crystal, system, method, remark, result
wurtzite GaN doped with 4.17% Sb on the cation sites, "0 GPa, Ga46Sb2N48 quasirandom supercell, single configuration", LDA, not checked against measurements; functionals disagree widely, electromechanical coupling kt² 0.1 %
the gas-phase dissociative electron attachment e⁻ + Te2 → Te⁻ + Te, parent molecule: ditellurium, r2SCAN-D4//ωB97X-D3(BJ), not checked against measurements, thermochemical threshold energy at 0 K 0.68 eV